DFT results

With transition-state theory on r2SCAN+rVV10, we obtain for the reaction [C2H6N]* + MoO2Cl2 → Cl* + [C2H6N]MoO2Cl at a full inhibitor layer of (dimethylamino)trimethylsilane (bound by SiMe3(NMe2) + F* → C2H6N* + SiC3H9F; 2.5 per nm²) on a-HfO2 with 6.7 F/nm² (1.19 nm² periodic slab, gas held at 10 Pa) (remark: not checked against measurements; from a constrained structure, not a true saddle; one patch of a glass that a learned potential made; the slab has a lower form; with estimated vibrations) a log10 of the net rate per site in s⁻¹, ignoring competing reactions (250 °C) of -0.9, a log10 of the net rate per site in s⁻¹, ignoring competing reactions (400 °C) of -0.9 and a log10 of the net rate per site in s⁻¹, ignoring competing reactions (550 °C) of -0.9.